First-principles data

Q: What does r²SCAN+rVV10 give for the reaction B-O + H2S → B-SH + H-O of one molecule with one B-O bond in amorphous Si28B6P4O75 (BPSG, 3 B : 2 P : 14 Si) (at one 1.36 Å bond picked as typical, with the attacked B bonded to 3 O, and the leaving O to 1 B and 1 Si at an angle of 137° to the bond, before the molecule comes) (remark: the glass is a bond-switching model)?
A: The net atomic charge on the attacked B (Bader) is 2.44 e and the Bader charge q(O) of the leaving atom is -1.62 e.